Computed values

crystal, symmetry, case, method, result
layered Li2MnO3, -, "(001) biaxial strain, ε = -3%", LDA, longest distance from O to its first shell of neighbours 2.052 Å; strain normal to the (001) plane 1.447 %
Sb3InO4Se2, Amm2, -, GGA-PBEsol, longest distance from O to its first shell of neighbours 2.631 Å